- hexagonal Pd2Ge in P-62m, +4.5% biaxial strain in the (10-10) plane: PET-OMat-S (machine-learned potential) mean atomic volume 15.9 Å3/atom
- ZrSi₂CGe₂ in Imm2: GGA-PBE (remark: without LO-TO splitting) highest-frequency Γ mode without LO–TO splitting 788 cm⁻¹